Compound  Symmetry  Case  Functional  Remark  Result
magnesium oxide (MgO)  Fm-3m  O PKA, 6-fold coordinated by Mg, 184 atoms in the cell, 0 K, knock-on direction ≈3° from [211] and 33° from an outward bond vector, Mg atom 1.8 Å ahead and 1.1 Å off that line  r²SCAN molecular dynamics  this method missed its lab check in oxides  threshold displacement energy (for any lasting damage) 41.0 eV; threshold displacement energy (for a Frenkel pair, not necessarily of the struck atom) 41.0 eV
reaction Ru(dmbd)(CO)3* → Ru(CO)3* + dmbd* on Ru(0001) precovered with 10.1 H per nm²  -  1.59 nm² cell, dmbd: 2,3-dimethylbutadiene  optB88-vdW//rev-vdW-DF2  the same calculation in rev-vdW-DF2 missed its lab check on clean surfaces' barriers; a ligand is bound by another atom than usual; the search may have missed a lower arrangement of the layer; a lower path may have been missed; only an estimate, as no saddle converged  activation barrier from the adsorbed reactant 0.79 eV
amorphous Ga-Zn oxide (Ga:Zn = 2:1)  -  Ga atom (bonded to 4 O; 3.84 Å from the defect) (the lower in coupling of 2 such) at an O vacancy with one H 2.5 Å away (charge -1; as H on metal; the missing O was bonded to 2 Ga and 2 Zn; the metals nearest to the vacant site are Zn at 1.6 Å, Ga at 2.1 Å, Ga at 2.2 Å, Zn at 2.4 Å and Ga at 3.6 Å)  LAK on r²SCAN geometries  such values missed their lab check; a learned potential made the glass; metals trap two of the electrons; the sign means little, as η is near 1  quadrupole coupling C_Q of ⁷¹Ga -10.5 MHz
beta-silicon carbide  -  Mg at the C position (Mg_C), neutral, Mg relaxed off-center, resembling a vacancy-interstitial pair  DFT-HSE06  from a small supercell, whose images affect the defect strongly  on-site force constant of Mg (softest direction) 14.7 eV/Å²; on-site force constant of Mg (intermediate direction) 21.9 eV/Å²; on-site force constant of Mg (stiffest direction) 21.9 eV/Å²